First-principles data

Q: What does r2SCAN give for the 24 Ga atoms in melt-quenched amorphous InGaZnO₄ (quench rate 3 K/ps) (undefected host, quenched structure no. 7) (remark: not checked against measurements; a learned potential made the glass)?
A: The average initial-state Ga 1s binding energy shift of the 17 atoms coordinated by 4 O, relative to the average over all Ga atoms is 0.01 eV and the average initial-state Ga 1s binding energy shift of the 7 atoms coordinated by 5 O, relative to the average over all Ga atoms is -0.03 eV.